Calculated properties

amorphous InGaZnO4 (cooled at 3 K/ps), O atom (bonded to 1 In and 2 Zn; 3.77 Å from the defect) at an O vacancy (charge 0; the missing O was bonded to 1 In, 1 Ga and 2 Zn; nearest metals Zn at 1.7 Å, Ga at 1.8 Å, Zn at 2.3 Å, In at 2.4 Å and Zn at 2.9 Å) | r2SCAN (remark: not checked against measurements; a learned potential made the glass; with the core hole its sign may differ) | initial-state O 1s core-level shift (CLS) from the mean O binding energy in the defect-free film: 0.02 eV | ΔEB(O 1s, initial state) with respect to the same site in the defect-free cell: 0.29 eV
amorphous indium gallium zinc oxide with an atomic ratio of In:Ga:Zn = 1:2:1, O atom (bonded to 1 In, 1 Ga and 1 Zn; 3.52 Å from the defect) at interstitial H (charge +1; as a hydroxyl; nearest metals In at 2.7 Å, Ga at 2.9 Å, In at 2.9 Å, Ga at 3.2 Å and Ga at 3.3 Å) | r2SCAN (remark: not checked against measurements; a learned potential made the glass; includes a lasting rearrangement of the glass; without the cell's charged background, about 0.2 eV higher per unit of positive charge; with the core hole its sign may differ) | initial-state O 1s core-level shift (CLS) from the mean O binding energy in the defect-free film: -0.06 eV | ΔEB(O 1s, initial state) with respect to the same site in the defect-free cell: -0.06 eV
amorphous indium gallium zinc oxide with an atomic ratio of In:Ga:Zn = 5:1:3, O atom (bonded to 2 In and 1 Ga; 2.73 Å from the defect) at an O vacancy holding two H (charge 0; as two H on metals; the missing O was bonded to 2 In and 1 Zn; nearest metals In at 2.1 Å, In at 2.1 Å, Zn at 2.2 Å, In at 3.2 Å and Zn at 3.2 Å) | r2SCAN (remark: not checked against measurements; a learned potential made the glass; with the core hole its sign may differ) | initial-state O 1s core-level shift (CLS) from the mean O binding energy in the defect-free film: 0.11 eV | ΔEB(O 1s, initial state) with respect to the same site in the defect-free cell: 0.27 eV
amorphous gallium zinc oxide with an atomic Ga:Zn ratio of 5:1, O atom (neighbours Ga at 1.76 Å (which has 3 O), Ga at 1.79 Å (4 O); 2.21 Å from the defect) at an O vacancy holding one H (charge +1; as H on metal; the missing O was bonded to 3 Ga; nearest metals Ga at 1.7 Å, Ga at 1.8 Å, Ga at 2.2 Å, Ga at 3.5 Å and Ga at 3.5 Å) | r2SCAN (remark: not checked against measurements; a learned potential made the glass; without the cell's charged background, about 0.2 eV higher per unit of positive charge; with the core hole its sign may differ) | initial-state O 1s core-level shift (CLS) from the mean O binding energy in the defect-free film: -0.50 eV | ΔEB(O 1s, initial state) with respect to the same site in the defect-free cell: -1.10 eV
amorphous indium gallium oxide with an atomic In:Ga ratio of 3:1, O atom (bonded to 1 In and 2 Ga; 3.98 Å from the defect) at interstitial H (charge -1; as H on metal; nearest metals In at 1.8 Å, In at 1.9 Å, Ga at 2.8 Å, Ga at 3.0 Å and Ga at 3.7 Å) | r2SCAN (remark: not checked against measurements; a learned potential made the glass; usually not the lowest form at this charge; without the cell's charged background, about 0.2 eV higher per unit of positive charge; with the core hole its sign may differ) | initial-state O 1s core-level shift (CLS) from the mean O binding energy in the defect-free film: -0.57 eV | ΔEB(O 1s, initial state) with respect to the same site in the defect-free cell: -0.05 eV
amorphous Ga2O3, O atom (bonded to 3 Ga; 3.72 Å from the defect) at an O vacancy (charge 0; the missing O was bonded to 3 Ga; nearest metals Ga at 1.2 Å, Ga at 1.9 Å, Ga at 2.5 Å, Ga at 3.3 Å and Ga at 3.4 Å) | r2SCAN (remark: not checked against measurements; a learned potential made the glass; includes a lasting rearrangement of the glass; with the core hole its sign may differ) | initial-state O 1s core-level shift (CLS) from the mean O binding energy in the defect-free film: 0.06 eV | ΔEB(O 1s, initial state) with respect to the same site in the defect-free cell: 0.26 eV
amorphous indium gallium zinc oxide with an atomic ratio of In:Ga:Zn = 2:1:1, O atom (bonded to 4 In; 3.77 Å from the defect) at interstitial H (charge +1; as a hydroxyl; nearest metals Zn at 2.4 Å, Ga at 2.5 Å, In at 2.6 Å, In at 2.7 Å and In at 2.7 Å) | r2SCAN (remark: not checked against measurements; a learned potential made the glass; without the cell's charged background, about 0.2 eV higher per unit of positive charge; with the core hole its sign may differ) | initial-state O 1s core-level shift (CLS) from the mean O binding energy in the defect-free film: 0.10 eV | ΔEB(O 1s, initial state) with respect to the same site in the defect-free cell: 0.22 eV
amorphous In-Ga-Zn oxide (In:Ga:Zn = 3:1:2), O atom (bonded to 2 In and 2 Zn; 2.61 Å from the defect) at interstitial H (charge -1; as H on metal; nearest metals Zn at 1.7 Å, In at 2.0 Å, Ga at 2.9 Å, Zn at 2.9 Å and Zn at 3.2 Å) | r2SCAN (remark: not checked against measurements; a learned potential made the glass; usually not the lowest form at this charge; without the cell's charged background, about 0.2 eV higher per unit of positive charge; with the core hole its sign may differ) | initial-state O 1s core-level shift (CLS) from the mean O binding energy in the defect-free film: -0.02 eV | ΔEB(O 1s, initial state) with respect to the same site in the defect-free cell: -0.09 eV